| Crystal | Space group | Theory | Result | expt. |
|---|---|---|---|---|
| HfNbC2 | P-6m2 | GGA-PBE | ρ_calc 10.03 g/cc; nearest-neighbor distance averaged over all atoms 2.280 Å; unit-cell parameter a 3.206 Å; length of lattice vector c 10.99 Å; ⟨d_NN⟩ (Hf site, 6-fold coordination) 2.327 Å | - |
| InBN2 | C2/m | rev-vdW-DF2 | ρ_calc 5.704 g/cc; nearest-neighbor distance averaged over all atoms 1.626 Å; unit-cell parameter a 12.35 Å; unit cell dimension b 2.795 Å; length of lattice vector c 5.614 Å; β (conventional cell) 112.7 deg | - |
| ordered HgS0.25Se0.25Te0.5 | P-42m | r²SCAN | ρ_calc 7.669 g/cc; nearest-neighbor distance averaged over all atoms 2.680 Å; unit-cell parameter a 6.335 Å; length of lattice vector c 6.306 Å; ⟨d_NN⟩ (Hg site, 4-fold coordination) 2.741 Å | - |
| A15 V3Ga | Pm-3n | GGA-PBE | ρ_calc 6.738 g/cc; nearest-neighbor distance averaged over all atoms 2.464 Å; unit-cell parameter a 4.787 Å; ⟨d_NN⟩ (V site, 14-fold coordination) 2.782 Å | density 6.64 g/cm³ (x-ray lattice parameters), a = 4.816 Å (A15) |